First-principles data

Within DFT-HSE06, a (100)-oriented surface of Hf₄VN₄ [I4/m, no. 87] (3.4 Å thick layer) is found to have a near-Fermi-level density of states (DOS, window half-width ≈ 0.2 eV) of 0.267 states/eV per atom, a spin polarisation near the Fermi level of 8.24 % and a max. atomic spin moment ms of 2.018 μB.